Calculated properties

crystal  space group  method  result
Y2MgIrO6  #14  r2SCAN meta-GGA  average spin moment m_s per Ir site including the moments it induces 1 μ_B
C13H10F3N3O2  #2  r²SCAN+rVV10  convex hull distance ΔE_hull 330 meV/atom; atomisation energy per atom 5.04 eV atom⁻¹; calculated density 1.67 g/cm3